Al₀.₇₅Sc₀.₂₅N (wurtzite), Mg content 8.33% and Hf content 8.33% of cation sites, stress-free, Al₂₈Sc₁₂Hf₄Mg₄N₄₈ SQS supercell, one configuration by r2SCAN+rVV10 => calculated density 4.091 g cm⁻³, effective polar phonon frequency perpendicular to c 602 cm⁻¹, effective polar phonon frequency along c 471 cm⁻¹
am-CaMgSi₂O₆ by r2SCAN+rVV10 (remark: a learned potential made the glass) => ρm 2.88 g cm⁻³
C-doped monoclinic Hf₀.₅Zr₀.₅O₂ (P21/c) with 3.12% of cation sites substituted, stress-free, Zr₁₆Hf₁₅CO₆₄ SQS supercell, one configuration by r2SCAN+rVV10 => calculated density 7.718 g cm⁻³, effective IR-active phonon frequency 354 cm⁻¹
orthorhombic Al₂Ti intermetallic (Cmmm), random vacancies on the Al sublattice, concentration 9% on the aluminum sublattice, 6.2 per 100 sites overall by DFT-PBEsol => theoretical density 3.50 g cm⁻³, ΔV/V0 vs. the defect-free crystal with equal site count (uncertainty ≥ 0.5 percentage points) -1.5 %
tetragonal P42/nmc Hf₀.₅Zr₀.₅O₂ with Ce substituting 6.25% of the cations, coherent with the (111) plane of the polar phase at +3% biaxial strain, in its own most stable orientation, one SQS supercell (Hf₁₅Zr₁₅Ce₂O₆₄) by r2SCAN+rVV10 (remark: the tetragonal cell is distorted, and is tetragonal only on average) => calculated density 8.016 g cm⁻³, effective IR-active phonon frequency 277 cm⁻¹
monoclinic (P21/c) Hf0.5Zr0.5O2, clamped to the polar phase's (001) plane at 0% biaxial strain, in its own lowest orientation, one quasi-random Hf16Zr16O64 cell by r2SCAN+rVV10 => calculated density 8.055 g cm⁻³, effective IR-active phonon frequency 349 cm⁻¹
P21/c monoclinic Hf₀.₅Zr₀.₅O₂ with cation-site La (6.25%) and anion-site F (3.12%), stress-free, Hf₁₅Zr₁₅La₂O₆₂F₂ SQS supercell, one configuration by r2SCAN+rVV10 => calculated density 7.820 g cm⁻³, effective IR-active phonon frequency 330 cm⁻¹
tetragonal tungsten disilicide (WSi₂) (I4/mmm), H atoms dispersed at random in the lattice interstices, defect-to-lattice-site ratio 5.8:100 by DFT-PBEsol => theoretical density 9.81 g cm⁻³, ΔV/V0 vs. the defect-free crystal with equal site count (uncertainty ≥ 0.5 percentage points) 1.5 %
wurtzite Al0.67Sc0.33N with Zn on 4.17% of the cation sites and Si on 4.17% of the cation sites, stress-free, one quasi-random Al28Sc16Si2Zn2N48 cell by r2SCAN+rVV10 => calculated density 3.507 g cm⁻³, effective polar phonon frequency perpendicular to c 605 cm⁻¹, effective polar phonon frequency along c 488 cm⁻¹
t-ZrO₂:Cr (P42/nmc) with 18.8% Cr on the cation sublattice and 4.69% charge-compensating V_O on the O sublattice, stress-free, Zr₂₆Cr₆O₆₁ SQS supercell, one configuration by r2SCAN+rVV10 (remark: the tetragonal cell is distorted, and is tetragonal only on average) => calculated density 5.819 g cm⁻³, effective IR-active phonon frequency 281 cm⁻¹
polar orthorhombic (Pca21) Hf0.5Zr0.5O2 with Zn on 3.12% of the cation sites and compensating vacancies on 1.56% of the O sites, (111) film at -2% biaxial strain, one quasi-random Zr16Hf15ZnO63 cell by r2SCAN+rVV10 => calculated density 8.240 g cm⁻³, effective IR-active phonon frequency 315 cm⁻¹
tetragonal dimolybdenum nitride (Mo₂N) (I4₁/amd), random substitution of nitrogen by oxygen, concentration 9% on the nitrogen sublattice, 3.1 per 100 sites overall by DFT-PBEsol (remark: the perfect host distorts too; even the perfect host changes shape in PBEsol, so it may not keep this structure) => theoretical density 9.59 g cm⁻³, ΔV/V0 vs. the defect-free crystal with equal site count (uncertainty ≥ 0.5 percentage points) 0.1 %
solid In(CH2SiMe3)3 (CH2SiMe3 has SMILES C[Si](C)(C)[CH2-]), P1̄ phase, molecular solid, 2 formula units in each primitive cell by rev-vdW-DF2 => calculated density 1.351 g cm⁻³, lowest zone-centre optical phonon wavenumber 38 cm⁻¹
monoclinic HfO₂, space group P21/c, doped with scandium (6.25% of cation sites) and containing 1.56% compensating oxygen vacancies, coherent with the (001) plane of the polar phase at +2% biaxial strain, in its own most stable orientation, one SQS supercell (Hf₃₀Sc₂O₆₃) by r2SCAN+rVV10 => calculated density 9.733 g cm⁻³, effective IR-active phonon frequency 346 cm⁻¹
polar orthorhombic (Pca21) ZrO2 with Y on 12.5% of the cation sites, Ge on 6.25% of the cation sites and compensating vacancies on 3.12% of the O sites, stress-free, one quasi-random Zr26Y4Ge2O62 cell by r2SCAN+rVV10 (remark: the polar phase is strongly distorted) => calculated density 5.835 g cm⁻³, effective IR-active phonon frequency 250 cm⁻¹
tetragonal tantalum trialuminide (Al₃Ta) (I4/mmm), antisite mixing between the sublattices, D0_22 phase, LRO parameter η = 0.00, 1 = fully ordered, 0 = fully disordered by DFT-PBEsol (remark: a cell changed shape, which a film might not allow) => theoretical density 6.68 g cm⁻³, ΔV/V0 vs. the defect-free crystal with equal site count (uncertainty ≥ 0.5 percentage points) 4.3 %
AlN (wurtzite), Zn content 8.33% and Si content 8.33% of cation sites, (0001) film, equibiaxial strain 0%, one SQS realization, cell contents Al₄₀Zn₄Si₄N₄₈ by r2SCAN+rVV10 => calculated density 3.541 g cm⁻³, effective polar phonon frequency perpendicular to c 658 cm⁻¹, effective polar phonon frequency along c 608 cm⁻¹
solid GeBr4, molecular crystal, space group P21/c, 4 formula units per primitive cell by rev-vdW-DF2 => calculated density 3.831 g cm⁻³, unique-axis lattice constant 6.745 Å, lowest zone-centre optical phonon wavenumber 20 cm⁻¹
N-doped tetragonal (P42/nmc) ZrO₂ with N on 3.12% of anion sites and charge-compensating O vacancies on 1.56% of O sites, Zr₃₂O₆₁N₂ cell, energetically most favorable orientation of this phase when held to the polar phase's (001) plane at -2% equibiaxial strain by r2SCAN+rVV10 => calculated density 6.113 g cm⁻³, effective IR-active phonon frequency 230 cm⁻¹
monoclinic (P21/c) ZrO2 with Pb on 9.38% of the cation sites and compensating vacancies on 4.69% of the O sites, stress-free, one quasi-random Zr29Pb3O61 cell by r2SCAN+rVV10 => calculated density 6.259 g cm⁻³, effective IR-active phonon frequency 324 cm⁻¹
tetragonal (P42/nmc) Hf0.75Zr0.25O2 with La on 12.5% of the cation sites and compensating vacancies on 3.12% of the O sites, stress-free, one quasi-random Hf21Zr7La4O62 cell by r2SCAN+rVV10 (remark: the tetragonal cell is distorted, and is tetragonal only on average; nearer to cubic than to tetragonal) => calculated density 8.976 g cm⁻³, effective IR-active phonon frequency 243 cm⁻¹
solid Cu(C8H13N2)2 (C8H13N2 has SMILES CN=C(C)C=C1CCC[N-]1), molecular crystal, space group Pbca, 8 formula units per primitive cell, an ordered model of a disordered crystal by rev-vdW-DF2 => calculated density 1.412 g cm⁻³, minimum cell length 10.612 Å, length of the second-longest crystallographic axis 14.861 Å, longest lattice parameter 20.156 Å
solid Ti(C9H13)(C5H5)Cl2 (C9H13 has SMILES CCCCc1ccc[cH-]1), molecular crystal, space group Pna21, 4 formula units per primitive cell, hypothetical packing copied from the Zr analogue by rev-vdW-DF2 => calculated density 1.462 g cm⁻³, minimum cell length 6.528 Å, length of the second-longest crystallographic axis 10.154 Å, longest lattice parameter 20.914 Å
wurtzite Zn₀.₆₇Mg₀.₃₃O:Y with 12.5% cation-site substitution and 6.25% of cation sites vacant for charge compensation, stress-free, Zn₂₃Mg₁₆Y₆O₄₈ SQS supercell, one configuration by r2SCAN+rVV10 => calculated density 4.596 g cm⁻³, effective polar phonon frequency perpendicular to c 374 cm⁻¹, effective polar phonon frequency along c 316 cm⁻¹
tetragonal P42/nmc Hf₀.₅Zr₀.₅O₂ with Ge substituting 3.12% of the cations, stress-free, Zr₁₆Hf₁₅GeO₆₄ SQS supercell, one configuration by r2SCAN+rVV10 => calculated density 8.180 g cm⁻³, effective IR-active phonon frequency 196 cm⁻¹
t-ZrO₂:Ba (P42/nmc) with 3.12% Ba on the cation sublattice and 1.56% charge-compensating V_O on the O sublattice, coherent with the (001) plane of the polar phase at -3% biaxial strain, in its own most stable orientation, one SQS supercell (Zr₃₁BaO₆₃) by r2SCAN+rVV10 => calculated density 6.203 g cm⁻³, effective IR-active phonon frequency 213 cm⁻¹
solid Al2(C5H9O2)2(C4H9)4 (C5H9O2 has SMILES [O-]CC1CCCO1, C4H9 has SMILES [CH2-]C(C)C), crystalline molecular solid, P1̄ symmetry, primitive-cell Z = 1 by rev-vdW-DF2 => calculated density 1.132 g cm⁻³
GaN (wurtzite), Ca content 25% and Hf content 25% of cation sites, stress-free, Ga₂₄Ca₁₂Hf₁₂N₄₈ SQS supercell, one configuration by r2SCAN+rVV10 => calculated density 6.313 g cm⁻³, effective polar phonon frequency perpendicular to c 484 cm⁻¹, effective polar phonon frequency along c 416 cm⁻¹
solid Zr(C5H5)2(CH6B)2 (CH6B has SMILES [BH3-]C), molecular crystal, space group Pna21, 4 formula units per primitive cell by rev-vdW-DF2 => calculated density 1.434 g cm⁻³, minimum cell length 9.245 Å, length of the second-longest crystallographic axis 9.263 Å, longest lattice parameter 15.099 Å
cubic ruthenium monosilicide (RuSi) (Pm3̄m), random vacancies on the Si sublattice, concentration 6% on the silicon sublattice, 2.8 per 100 sites overall by DFT-PBEsol => theoretical density 8.68 g cm⁻³, ΔV/V0 vs. the defect-free crystal with equal site count (uncertainty ≥ 0.5 percentage points) -1.4 %
AlN (wurtzite), Ca content 16.7% and Hf content 16.7% of cation sites, (0001) film, equibiaxial strain +2%, one SQS realization, cell contents Al₃₂Ca₈Hf₈N₄₈ by r2SCAN+rVV10 => calculated density 4.610 g cm⁻³, effective polar phonon frequency perpendicular to c 543 cm⁻¹, effective polar phonon frequency along c 458 cm⁻¹
tetragonal (P42/nmc) ZrO2 with Er on 6.25% of the cation sites and compensating vacancies on 1.56% of the O sites, stress-free, one quasi-random Zr30Er2O63 cell by r2SCAN+rVV10 => calculated density 6.288 g cm⁻³, effective IR-active phonon frequency 227 cm⁻¹